Simulation summary

the reaction CH3I* → CH3* + I* on Mo(110); r²SCAN+rVV10//rev-vdW-DF2 (remark: not checked against measurements); reaction energy (each species adsorbed separately) -2.47 eV
reaction Ru(Me-amd)2* + O* → Ru(CH3NC(CH3)NCH2)(Me-amd)* + OH* on Ru(10-11), Me-amd: N,N'-dimethylacetamidinate; RPBE//rev-vdW-DF2 (remark: this method puts whole depositions too far uphill); reaction energy (each species adsorbed separately) 0.39 eV
non-crystalline SiO2 with 4.1 surface OH groups per square nanometer, reaction phenol → OPh* + H* (by O-H scission, opening one of the surface's Si-O bonds), slab cell with a surface area of 1.45 nm²; HSE06-D3(BJ)//r²SCAN+rVV10 (remark: not checked against measurements; one patch of a glass that a learned potential made; the slab has a lower form); reaction energy (from the separated reactants to the adsorbed products) -0.86 eV
step from cyclo[CCH2CH2CHCCHCH2CH]* and O* (initial state) to cyclo[CCCH2CH2CCHCH2CH]* and OH* (final state) on the Ir(111) facet; optB88-vdW//rev-vdW-DF2 (remark: not checked against measurements); reaction energy (each species adsorbed separately) 0.01 eV
H/Si(100)-(2×1) at one H per dimer atom, reaction Ru(tmm)(CO)3 → Ru(tmm)(CO)2* + CO (Ru(tmm)(CO)3 = tricarbonyl(trimethylenemethane)ruthenium), slab cell with a surface area of 1.18 nm²; r²SCAN+rVV10 (remark: not checked against measurements); reaction energy (from the separated reactants to the adsorbed products) 0.41 eV; reaction energy (from the separated reactants to the separated products) 0.59 eV; desorption energy of the gaseous product 0.18 eV